Computed values

Within PBE+D3(BJ), a sheet of HfZr2VSe8 (C2/m) (2 layers) (remark: doubtful) is found to have a cleavage energy Ecl of 0.5 J/m^2. Within PBE, a neutral Ti vacancy in Hf2TiC3 (P-3m1) (24-atom cell) is found to have a mean density of states in a window of roughly ±0.4 eV centred on EF of 0.290 states/eV per atom.